Simulation summary

When the (11-20) face of NbTa2TiC4 in R3m (t_film = 4.7 Å) is calculated with DFT-PBE, the vacuum work function is 4.02 eV.

We ran PW91 on the (100) face of Ni2GeSi in P2_1 (t_film = 4.7 Å) (remark: doubtful: it includes the strain energy of another functional's geometry) and found that its γ_surf is 0.78 J m⁻².

We ran DFT-PBE on a neutral La-on-Rh antisite defect in Rh3LaB2 in P6/mmm (cell size N_atoms = 36) and found that its density of states within about 0.4 eV of the Fermi energy is 0.413 states/eV per atom.

We ran DFT (LDA) on a sheet of 3R-MoSSe in R3m (1 layer) (remark: doubtful) and found that its CBM depth below vacuum is 3.84 eV.